1. La3Cu3Sb4 (space group I-43d, no. 220): HSE06 volume per atom 24.1 Å³/atom
2. La2Zn2O5 (space group Pnma): r2SCAN+rVV10 calculated electronic band gap 2.11 eV
3. NiCu2Zn (space group P4/mmm, no. 123): PBEsol fully quasi-harmonic average linear thermal expansivity at 300 K using the PBEsol functional 14.8 10⁻⁶/K, fraction of the positive expansion contribution compensated by NTE modes (mode Grüneisen parameter γi < 0) at 300 K, calculated with PBEsol 0.00 %
4. CsNdCdTe3 (space group Cmcm, no. 63), (041) surface plane: r2SCAN+rVV10 surface energy per unit area 0.38 J/m2